Computed values

With DFT-r2SCAN, we obtain for SnCr$_2$MnSe$_6$ (R3, no. 146) (on the lattice of MnCr2GeSe6) a maximum local spin moment of 4.329 μ_B.

With DFT (LDA), we obtain for a free-standing 2D crystal of ordered SnSe$_{0.5}$Te$_{0.5}$ an electron affinity χ of 3.71 eV.

Calculations on Ba$_2$N$_6$BrF (Pm, no. 6) with DFT-HSE06 yield a crystallographic density D$_x$ of 3.855 g/cm3, an avg. NN distance r$_{NN}$ of 1.799 Å, a lattice parameter a of 5.803 Å, a cell length b of 4.273 Å, a lattice constant c of 7.955 Å and an angle β between the conventional lattice vectors a and c of 92.26 deg.

Calculations on Ag$_4$Mo (I4/mmm, no. 139) with DFT-r2SCAN yield a formation energy from the elements of 0.26 eV atom⁻¹.

Calculations on Ta$_4$SrO$_{11}$ (P6$_3$22, no. 182) with DFT-r2SCAN yield a direction-averaged hole mass m$_h$ (harmonic mean) of 1.363 m0.

Calculations on FeIr2Ga3 (P4/mmm) (on the lattice of FeCo2Ga3) with PET-OMat-S (machine-learned potential) yield a G$_{Hill}$ of 144.8 GPa, an E$_{VRH}$ of 382.8 GPa, a C$_{11}$ of 544.1 GPa, a C$_{12}$ of 259.5 GPa, a C$_{13}$ of 270.5 GPa and a C$_{33}$ of 539.8 GPa.

Calculations on MnPt$_6$Cr (P4/mmm, no. 123) with revTPSS yield a volume of 14.5 Å³/atom.

With DFT (LDA), we obtain for Al$_5$CoPt$_4$ (P4/mmm, no. 123) (on the lattice of Rh4CoAl5) a near-Fermi-level density of states (DOS, window half-width ≈ 0.2 eV) of 0.421 states/eV per atom, a degree of spin polarisation around E$_F$ of -5.51 % and a maximum local spin moment of 0.369 μ_B.

With r²SCAN+rVV10, we obtain for V$_2$FeTeS$_5$ (Cm, no. 8) a magnetization M of 0.23 Bohr magnetons per atom.

Calculations on GaSc$_5$N$_6$ (C2/m, no. 12) (+1% biaxial strain in the (001) plane) with DFT-PBEsol (remark: doubtful) yield an effective mass of electrons of 0.28 m0.

With AM05, we obtain for Ga$_4$NP$_2$As (Pmm2, no. 25) a volume of 18.2 Å³/atom.

With SCAN+rVV10, we obtain for InNbF5 (Imma) (remark: doubtful: it includes the strain energy of another functional's geometry) a formation energy from the elements of -2.79 eV atom⁻¹.

Calculations on CoRh$_3$ (Pm$\bar{3}$m, no. 221) (+1.5% uniaxial strain along [110], other dimensions held) with DFT-PBEsol yield a magnetization M of 0.71 Bohr magnetons per atom.

With DFT-r2SCAN, we obtain for ZnCa$_4$O$_5$ (I4, no. 79) (+0.5% biaxial strain in the (001) plane) a strain energy of 0.445 meV atom⁻¹ and a mean in-plane stress σ$_∥$ (positive = tensile) of 1.287 GPa.

With PBEsol0, we obtain for NaSeO$_2$F (P2$_1$/m, no. 11) a theoretical band-gap energy of 5.77 eV.

Calculations on PbHf$_5$Se$_8$ (C2/m, no. 12) with rMS-RPBEl yield a near-Fermi-level density of states (DOS, window half-width ≈ 0.4 eV) of 0.441 states/eV per atom.